Computed values

compound	symmetry	case	functional	remark	result
surface-bound HCOO on the (111) facet of rhodium	-	surface cell area 1.01 nm²	rev-vdW-DF2	-	work function at an adsorbate density of 6.0 nm⁻² 4.17 eV; average QTAIM (Bader) charge per adsorbate at 6.0 nm⁻² -0.49 e; work function at an adsorbate density of 7.0 nm⁻² 4.03 eV; average QTAIM (Bader) charge per adsorbate at 7.0 nm⁻² -0.48 e; work function at an adsorbate density of 7.9 nm⁻² 3.90 eV; average QTAIM (Bader) charge per adsorbate at 7.9 nm⁻² -0.47 e
the reaction CH2C(CH2)CO* → CH2CCH2* + CO* on Ru(0001)	-	-	harmonic transition-state theory on optB88-vdW//rev-vdW-DF2	the same calculation in rev-vdW-DF2 missed its lab check on barriers	log10 of the forward rate constant in s⁻¹ at 200 °C 9.8; log10 of the forward rate constant in s⁻¹ at 300 °C 10.5; log10 of the forward rate constant in s⁻¹ at 400 °C 11.0; log10 of the reverse rate constant in s⁻¹ at 300 °C, per site at unit coverages 3.8
OH-terminated amorphous SiO₂ (4.1 OH nm⁻²)	-	MoCl5 adsorbed on a full inhibitor layer of 1,2,4-triazole (bound by triazole + OH* → C2H2N3* + H2O; 3.4 per nm²), 1.45 nm² supercell	r2SCAN+rVV10	not checked against measurements; one patch of a glass that a learned potential made; the slab has a lower form	molecular E_ads, negative for exothermic adsorption -1.51 eV
V2AlC	P63/mmc	H migration by the interstitial mechanism, at the highest saddle for diffusion within the (001) plane, H next to 1 Al and 2 V	r2SCAN	-	shortest H-Al interatomic distance 1.65 Å; shortest H-V interatomic distance 1.71 Å; distance from H to the nearest ideal Al lattice site 1.46 Å; H jump distance 1.71 Å
gas-phase ligand exchange Ru(C2H5)Cp(CO)2 + AlI3 → RuCpI(CO)2 + Al(C2H5)I2	-	-	transition-state theory with Eckart tunneling on r2SCAN-D4//ωB97X-D3(BJ)	not checked against measurements	log10(k∞/cm³ molecule⁻¹ s⁻¹) at 100 °C -20.2; log10(k∞/cm³ molecule⁻¹ s⁻¹) at 200 °C -19.4; log10(k∞/cm³ molecule⁻¹ s⁻¹) at 300 °C -18.9; log10(k∞/cm³ molecule⁻¹ s⁻¹) at 400 °C -18.5
amorphous SiOCN containing 11 atomic percent hydrogen (modeled as Si₄₀O₄₀N₁₈C₁₀H₁₄)	-	reaction Si-N + H2 → Si-H + H-N of one molecule with one Si-N bond, at one 1.74 Å bond picked for a low transition state, with the attacked Si bonded to 1 O, 1 N and 2 C, and the leaving N to 1 H and 2 Si at angles of 113° and 121° to the bond	r2SCAN+rVV10	not checked against measurements; the glass is a bond-switching model	pre-reactive complex energy relative to the separated reactants (free molecule and empty glass) -0.12 eV
β-Si₃N₄(0001) surface with 6.0 NH₂ and 6.0 NH groups per nm²	-	surface Si atom (bonded to 3 N, and to O of the adsorbate; 1.4 Å below the adsorbate-free surface's top heavy atom) beside reacted MeCHO (turned into C2H6NO (with NH2 from the slab, on Si)), adsorbed at a surface density of 0.67 × 10¹⁴ per cm²	r2SCAN ΔSCF on r2SCAN+rVV10 geometries	its lab check passed, but had no case like this; other products may be lower	Si 2p3/2 XPS binding energy referred to the vacuum level of the surface before adsorption and calibrated to a single measured peak 104.99 eV; Si 2p3/2 binding energy shift relative to the substrate peak 0.32 eV; Si 2p3/2 initial-state shift vs. the substrate line 0.10 eV; final-state relaxation term in BE(Si 2p3/2) − BE(substrate Si 2p3/2) 0.22 eV
SiO2 on Si(001) under 1.5% biaxial tension	-	Si dangling bond (backed by three Si, a centre of the Pb family) near the interface, z = 0.9 Å into Si, with z = 0 at interface 1	HISS	one site in one model; one charge is only metastable; the same calculation in HSE06 failed its lab check	(+1/0) charge transition level above the Si VBM -0.02 eV
wurtzite GaN	No. 186	substitutional strontium on the gallium site	r2SCAN	-	strontium Bader net charge at a total defect charge of +1 1.47 e; strontium Bader net charge at a total defect charge of -1 1.41 e
gas-phase dissociative electron attachment e⁻ + GeMe2(tBu) → GeMe2⁻ + tBu	-	-	B2GP-PLYP-D3(BJ)//ωB97X-D3(BJ)	not checked against measurements	thermochemical threshold Eth(0 K) 1.27 eV
monoclinic HfO₂	-	interstitial ruthenium atom, charge +2, spin 1, about Ci symmetry, nucleus: O with 4 Hf at 2.18 to 2.29 Å, 2.64 Å from the atom with the most spin, mean of 2 alike	HSE06	the ground state is unsure; the sign means little, as η is near 1	¹⁷O quadrupolar coupling constant CQ 1.34 MHz; quadrupolar asymmetry parameter ηQ 0.92
F-decorated O vacancy near the interface of amorphous SiO₂ on amorphous InGaZnO₄ (interface model 2)	-	6.6 angstroms inside the InGaZnO₄ (amorphous) from interface 1	r2SCAN	one site in one model; a nearby site is lower; a lower state of another sort isn't counted; a lower structure may be missing; not checked against measurements	energy change on passivation, atoms exchanged with F₂ molecules, Fermi level at midgap of amorphous InGaZnO₄ (negative if exothermic) -4.74 eV; reaction energy of passivation by HF with release of 1/2 H₂, Fermi level at midgap of amorphous InGaZnO₄ (negative = exothermic) -1.92 eV
TiSi₂	No. 70	off-center Cl on the Ti site, lattice parameters ordered a < b < c	RPBE + defect scattering theory	not checked against measurements	Tr(Δρ0)/(3c) (c → 0) 30.9 μΩ cm per at.%
clean Pt(111) surface	-	HfCl4 adsorbed on a full inhibitor layer of (dimethylamino)trimethylsilane (bound by SiMe3(NMe2) → SiC5H14N* + ½ H2; 1.8 per nm²), less one molecule per cell,, 1.67 nm² supercell	transition-state theory on rev-vdW-DF2//r2SCAN+rVV10	not checked against measurements; with estimated vibrations	Arrhenius activation energy of molecular desorption at 250 °C 2.02 eV; log10 of the rate constant for non-dissociative desorption in s⁻¹ at 150 °C -6.9; log10 of the rate constant for non-dissociative desorption in s⁻¹ at 250 °C -2.3; log10 of the rate constant for non-dissociative desorption in s⁻¹ at 350 °C 0.8
C	No. 227	(001)[100] shear loading, all other σij = 0	r2SCAN	-	bond length d of the most stretched C–C pair at a shear strain of 0% 1.541 Å; bond length d of the most stretched C–C pair at a shear strain of 1.4% 1.548 Å; bond length d of the most stretched C–C pair at a shear strain of 3.5% 1.558 Å; bond length d of the most stretched C–C pair at a shear strain of 7% 1.578 Å; bond length d of the most stretched C–C pair at a shear strain of 10.5% 1.599 Å; bond length d of the most stretched C–C pair at a shear strain of 14% 1.622 Å
reaction HCS(g) + e⁻ → CS(g) + H⁻(g)	-	-	r2SCAN-D4//ωB97X-D3(BJ)	not checked against measurements	thermochemical threshold Eth(0 K) 1.74 eV
isolated neutral Mg–La atom pair	-	head-on approach along the lowest potential curve found, at the stated c.m. energy	scalar-relativistic PBE0	not checked against measurements	distance of closest approach at 1000 eV 0.538 Å; distance of closest approach at 3000 eV 0.3623 Å
dissociation of adsorbed CH₂C into CHC* and H* on Si-terminated Mo₃Si(110)	-	-	r2SCAN+rVV10//rev-vdW-DF2	not checked against measurements	ΔEr (each adsorbed species calculated separately) 0.54 eV
insertion TiI₄(g) + SiH₂(g) → Ti(SiH₂I)I₃(g)	-	-	ωB97X-D3(BJ)	-	molar reaction entropy ΔrS at T = 298 K and p = 1 bar -137.7 J/(mol K); vibrational zero-point term in ΔrH 15.3 kJ/mol
thermally driven ALD of RuSi (pulse order: RuF₅, SiH₃CH₃) on the CsCl-type RuSi(110) surface terminated by ruthenium and silicon	-	doses: 10 Pa for 2 s then 100 Pa for 10 s, with 5 s purges	a mean-field microkinetic model on RPBE//rev-vdW-DF2 (worse than guessing on published processes)	this model missed its lab check; some by-products' volatility is assumed; saturation is unsure, as dense layers rebuild the surface; no growth of RuSi, with solid C favoured; that may be false, as this functional puts deposition too far uphill; not yet steady	net Ru atom uptake per ALD cycle at 100 °C 0.00 atoms/nm²; net Si atom uptake per ALD cycle at 100 °C 0.00 atoms/nm²
gas-phase TS connecting the reactants HfCl₄ and HOSiH₂OSiH₂OH with the products Hf(OSiH₂OSiH₂OH)Cl₃ and HCl	-	singlet path; path: direct proton transfer from the second OH; second reactant: a molecular model of a pair of neighbouring silanols; surface modeled: silica	ωB97X-D3(BJ)	-	distance between the Hf and Cl atoms of the bond being broken 2.72 Å; Mayer bond order of the scissile hafnium–chlorine bond 0.46; H-O distance (shorter breaking bond) 0.97 Å; H-O Mayer bond order (shorter breaking bond) 0.90; H-O distance (longer breaking bond) 1.44 Å; H-O Mayer bond order (longer breaking bond) 0.19
single Rh atom on suspended single-layer InSe with one V_Se in the top face	-	-	RPBE on r2SCAN+rVV10 geometries	not checked against measurements	out-of-plane migration barrier through the layer, starting at the deepest site 2.75 eV
polar o-phase (Pca21) HfO₂ (100) film with 6 layers of metal ions and vacuum on both sides	-	polar axis c, 1×2 cell, bare, doped with 1 La for Hf and 1 interstitial H per 51 Å² cell, dopants in the outermost cation layer	one-shot HSE06 on r2SCAN+rVV10 orbitals and geometries	not checked against measurements; the doped film is only metastable; the k-mesh can miss a band edge	E_vac − E_VBM at the surface closest to the dopants 7.33 eV; VBM depth below the far-side vacuum level 8.45 eV; depth of the conduction band minimum below the vacuum level of the face near the dopants 1.78 eV; far-side electron affinity 2.90 eV; calculated band gap (counting any surface states) 5.54 eV
adlayer of HfCp on Si-terminated HfSi(210) (axes b < c < a)	-	surface cell area 1.07 nm²	optB88-vdW//rev-vdW-DF2	not checked against measurements	E_f per adsorbate at 0.9 nm⁻² (average, referenced to Hf(s), CH₄(g) and H₂(g)) 4.39 eV; E_f per adsorbate at 2.8 nm⁻² (average, referenced to Hf(s), CH₄(g) and H₂(g)) 4.16 eV; E_f per adsorbate at 3.7 nm⁻² (average, referenced to Hf(s), CH₄(g) and H₂(g)) 4.18 eV; E_f per adsorbate at 4.7 nm⁻² (average, referenced to Hf(s), CH₄(g) and H₂(g)) 4.57 eV